DFT results

At the HSE06-D3(BJ)//r2SCAN+rVV10 level, the reaction O-H* + BCl3 + NH3 → O-BCl2* + NH3·HCl (first ligand exchange) on low-cristobalite SiO$_{2}$(101) carrying 4.9 single (Q³) SiOH groups per 100 Å² (1.63 nm² surface cell) (remark: r2SCAN+rVV10 missed its lab check on barriers; a higher saddle may lie on the way; the saddle covers only a later part of the step) shows a forward energy barrier from the beginning of the minimum-energy path of 0.23 eV and a TS energy relative to isolated reactants of -2.34 eV.